Computed values

cleavage of the Si–Si bond in the Si cluster model Si(SiH₃)₂(OH)-SiH₃ by aqueous OH⁻, 1 further explicit water, etchant at 1 mol/L, associative path | ωB97M-V/C-PCM//B3LYP-D4 (remark: this method missed its lab check; the change with temperature is unreliable; with so few waters the separated reactants lie too high, so the etchant seems too reactive) | common logarithm of the transition-state theory (TST) rate per bond per second in 1 molar etchant at 80 °C 4.4
Si-Si bond cleavage in SiH₂F-SiH₃ (a cluster model of silicon) by F⁻ in aqueous solution, 1 M etchant, 3 more waters treated explicitly, associative channel | LC-ωPBE-D3(BJ)/SMD//B3LYP-D4 (remark: this method missed its lab check; the change with temperature is unreliable; rough, as its top isn't a saddle) | common logarithm of the transition-state theory (TST) rate per bond per second in 1 molar etchant at 80 °C -1.7
reaction of Si(OH)₃-OH with H₂SO₄ in water that breaks the Si-O bond, 3 extra explicit H2O, [preassociated etchant] = 1 M, associative mechanism | LC-ωPBE-D3(BJ)/SMD//B3LYP-D4 (remark: this method missed its lab check; the change with temperature is unreliable) | log10 of the per-bond transition state theory rate in s⁻¹ at 80 °C with 1 M preformed etchant complex 3.5 | log10 of the per-bond transition state theory rate in s⁻¹ at 160 °C with 1 M preformed etchant complex 3.4
aqueous oxidation of the Si-Si bond of SiH(SiH3)2-SiH3 (a cluster model of silicon) by H2O2 with H3O⁺, one-step oxidation mechanism, with 3 additional explicit waters, etchant as a preformed complex at 1 M | PBE0-D3(BJ)/SMD//B3LYP-D4 (remark: this method missed its lab check; the change with temperature is unreliable) | log10 of the per-bond transition state theory rate in s⁻¹ at 80 °C with 1 M preformed etchant complex -7.1
aqueous cleavage of the Si-F bond of Si(OSiH3)(OH)2-F (a cluster model of fluorinated SiO2) by OH⁻, 1 M etchant, 3 more waters treated explicitly, associative channel | LC-ωPBE-D3(BJ)/SMD//B3LYP-D4 (remark: this method missed its lab check; the change with temperature is unreliable) | common logarithm of the transition-state theory (TST) rate per bond per second in 1 molar etchant at 80 °C 5.3
the aqueous cleavage of the Si-O bond of Si(OH)3-OSiH3 (a cluster model of SiO2) by acid hydrolysis with H3O⁺, 3 further explicit waters, etchant at 1 mol/L, associative path | PBE0-D3(BJ)/SMD//B3LYP-D4 (remark: this method missed its lab check; the change with temperature is unreliable; probably too high, as the hydronium must stay beside the bond) | common logarithm of the transition-state theory (TST) rate per bond per second in 1 molar etchant at 80 °C -1.6 | common logarithm of the transition-state theory (TST) rate per bond per second in 1 molar etchant at 160 °C -0.8
aqueous cleavage of the Si-O bond of Si(OH)2(O⁻)-OSiH3 (a cluster model of SiO2 in an alkali) by HF, 1 M etchant, 3 more waters treated explicitly, associative channel | PBE0-D3(BJ)/SMD//B3LYP-D4 (remark: this method missed its lab check; the change with temperature is unreliable) | common logarithm of the transition-state theory (TST) rate per bond per second in 1 molar etchant at 80 °C 5.5
aqueous oxidation of the Si-As bond of Si(OH)3-AsH2 (a cluster model of arsenic-doped silicon) by peracetic acid, 3 additional explicit water molecules, 1 M etchant, stepwise oxidation | ωB97M-V/C-PCM//B3LYP-D4 (remark: this method missed its lab check; the change with temperature is unreliable; B3LYP-D4 and ωB97M-V disagree, so the saddle may be misplaced) | common logarithm of the transition-state theory (TST) rate per bond per second in 1 molar etchant at 80 °C -2.0